Simulation summary

Formula & Symmetry & System & Theory & Remark & Result \\
\hline
Al$_3$GaAsSb$_3$ & P3m1, trigonal & - & SCAN & - & electronic DOS in a window of about ±0.2 eV centered on the Fermi energy 0.025 states/eV per atom \\
MgSn5O6 & P4mm & -2% biaxial strain in the (001) plane & r²SCAN+D3(BJ) & doubtful: the gap is so narrow that the bands may be inverted & harmonic mean of the directional hole effective masses 1.107 mₑ \\
ZnCu$_2$GeTe$_4$ & Ama2, orthorhombic & - & DFT (r2SCAN) & - & E$_f$ -0.2 eV/atom \\
In$_2$Au & Fm$\bar{3}$m, cubic & +1.5% uniaxial strain along [111], other dimensions held & DFT (r2SCAN) & - & mean distance to the closest neighbouring atom 2.858 Å; minimum first-shell distance around In 2.858 Å; distance from In to its farthest first-shell neighbor 2.873 Å \\
MnMg$_6$As$_2$ & P3, trigonal & - & hybrid DFT (HSE06) & - & calculated band gap 0.0 eV \\
FeB & P$\bar{6}$m2, hexagonal & - & mBEEF & - & electronic DOS in a window of about ±0.2 eV centered on the Fermi energy 0.396 states/eV per atom; Fermi velocity averaged over the Fermi surface 3.965 10⁵ m/s \\
La4Ti3O12 & R-3 & +1.6% biaxial strain in the (0001) plane & DFT (PBEsol) & - & harmonic mean of the directional hole effective masses 1.143 mₑ; strain energy 6.138 meV/atom; average in-plane stress (tensile positive) 5.281 GPa \\
LaInCdTeSe2 & Pm & - & r²SCAN+rVV10 & - & E$_f$ -1.1 eV/atom \\
Co$_6$TiGe$_6$ & P6/mmm, hexagonal & - & PET-OMat-S (machine-learned potential) & - & V/N 13 Å³/atom \\
C2As2F12N2Te4 & P21/c & at 2 GPa & DFT (LDA) & - & effective mass of electrons 1.40 mₑ \\
Al$_2$NiAg$_2$Ru$_3$ & P4/mmm, tetragonal & - & DFT (PBEsol) & - & density ρ 9.495 g/cm3; mean distance to the closest neighbouring atom 2.606 Å; a-axis length 2.768 Å; c 14.42 Å; avg. NN distance at the Ag site (12 neighbors) 2.800 Å \\
MgBaF$_2$ & R$\bar{3}$m, rhombohedral & - & DFT (PBEsol) & - & V/N 23 Å³/atom \\
Ga$_2$Co$_{21}$B$_6$ & Fm$\bar{3}$m, cubic & at 4 GPa & DFT (r2SCAN) & - & V/N 10 Å³/atom \\
GaMnInCl$_6$ & P312, trigonal & spins alternating (10-10) planes & DFT (r2SCAN) & - & largest local spin magnetic moment μ$_{spin}$ 4.492 μ_B \\
TaYO$_4$ & P$\bar{4}$m2, tetragonal & - & DFT (PBEsol) & - & harmonic mean of the directional hole effective masses 1.330 mₑ \\
MgRbP & P4/nmm, tetragonal & - & hybrid DFT (HSE06) & - & V/N 27 Å³/atom \\